First-principles data

trigonal WSe<sub>2</sub> (tungsten(IV) selenide) [P-3m1], under 8 GPa pressure by rev-vdW-DF2 => computed band gap 0.00 eV; vs observed: WSe2 (P63/mmc) at ambient pressure: band gap = 1.21 eV (indirect, bulk)
triclinic ScBiS<sub>3</sub> [P-1], P-1 configuration, 58% heteroatomic pairs by DFT (r2SCAN) => computed band gap 1.74 eV
orthorhombic Ag<sub>2</sub>In<sub>4</sub>BiSbSe<sub>4</sub> [C222] by DFT (r2SCAN) => computed band gap 0.00 eV
cubic VCu<sub>7</sub> [Fm-3m] by HISS => computed band gap 0.00 eV
HfIr3 [Pm-3m], at 2 GPa by DFT (LDA) => computed band gap 0.00 eV
tetragonal Pd<sub>2</sub>CuGa [P4/mmm] by HISS => computed band gap 0.00 eV
tetragonal TaHf<sub>7</sub> [I4/mmm] by rev-vdW-DF2 => computed band gap 0.00 eV
monoclinic MnCo<sub>4</sub>Ni [P2/m] by N12 => computed band gap 0.00 eV
rhombohedral In<sub>2</sub>Ga<sub>3</sub>Al<sub>2</sub>P<sub>7</sub> [R3m], under uniaxial strain of +1.5% in the [1-100] direction by hybrid DFT (HSE06) => computed band gap 1.81 eV
cubic He (helium) [Im-3m], under 1.5 GPa pressure by DFT (LDA) => computed band gap 17.00 eV
Ga4TeS3 [P1] by HSE06+D3(BJ) => computed band gap 1.86 eV
tetragonal NaYSn<sub>2</sub>O<sub>6</sub> [P4/mmm], keeping the NaLaSn<sub>2</sub>O<sub>6</sub> lattice by HSEsol => computed band gap 2.90 eV
orthorhombic ScCo<sub>2</sub>Ga [Cmcm] by hybrid DFT (HSE06) => computed band gap 0.00 eV
tetragonal CSe<sub>2</sub> (carbon diselenide) [P4<sub>2</sub>/mnm] by DD-RSH-CAM => computed band gap 4.54 eV
monoclinic Ga<sub>4</sub>AlBP<sub>4</sub>Sb<sub>2</sub> [Cm] by vdW-DF3-opt1 => computed band gap 0.75 eV
Mn4GaAl3 [Pmmm], spins alternating (100) planes by DFT (r2SCAN) => computed band gap 0.00 eV
cubic VCu [Pm-3m] by HSE12 => computed band gap 0.00 eV
orthorhombic W<sub>2</sub>CoAg [Pmm2], under 4 GPa pressure by hybrid DFT (HSE06) => computed band gap 0.00 eV
tetragonal GeS<sub>2</sub> (germanium disulphide) [P4<sub>2</sub>/nmc], under uniaxial strain of +2% in the [001] direction by TASK => computed band gap 2.27 eV; vs observed: unstrained GeS2 (phase not stated): band gap = 3.4 eV
MnBi2O6 [P-31m], on the lattice of MgBi2O6 by hybrid DFT (HSE06) => computed band gap 0.00 eV
tetragonal Cs<sub>3</sub>AlF<sub>6</sub> (caesium hexafluoroaluminate) [I4/m] by DFT (LDA) => computed band gap 6.00 eV
L12 Pt3Ag [Pm-3m], -0.5% uniaxial strain along [110] by DFT (LDA) => computed band gap 0.00 eV
hexagonal MoNbC<sub>2</sub> [P-6m2], under 5 GPa pressure by DFT (r2SCAN) => computed band gap 0.00 eV
monoclinic C<sub>5</sub>H<sub>5</sub>Cl<sub>3</sub>Ti [P2<sub>1</sub>/m], under 2 GPa pressure by HSE06+D3(BJ) => computed band gap 3.72 eV
orthorhombic Ti<sub>3</sub>HfNb<sub>2</sub>GeSi<sub>2</sub> [Amm2] by DFT (r2SCAN) => computed band gap 0.00 eV
tetragonal Tl<sub>2</sub>ZnF<sub>4</sub> [I4/mmm], (001) in-plane biaxial strain of +2% by WC => computed band gap 3.58 eV
orthorhombic MnCoZn<sub>4</sub> [Immm], keeping the MnRuZn<sub>4</sub> lattice by PBEsol+DMFT => computed band gap 0.00 eV
TaSe2 [R-3m], on the lattice of TaS2 by HSE06+D3(BJ) => computed band gap 0.00 eV; vs observed: unstrained TaSe2 (phase not stated): band gap = 0 eV (a metal, no gap)
tetragonal ScPt<sub>6</sub>Cd [P4/mmm], keeping the ScPt<sub>6</sub>Zn lattice by SCAN+rVV10 => computed band gap 0.00 eV
monoclinic Ag<sub>3</sub>Rh<sub>3</sub>Ir<sub>6</sub>Al<sub>4</sub> [Cm], under 6 GPa pressure by hybrid DFT (HSE06) => computed band gap 0.00 eV
chalcopyrite ZnSnAs2 [I-42d], +1.5% biaxial strain in the (001) plane, other dimensions held by hybrid DFT (HSE06) => computed band gap 0.50 eV; vs observed: unstrained ZnSnAs2 (I-42d): band gap = 0.7 eV
monoclinic Pb<sub>6</sub>S<sub>5</sub>Se [C2/m], under uniaxial strain of -1.6% in the [100] direction by hybrid DFT (HSE06) => computed band gap 0.69 eV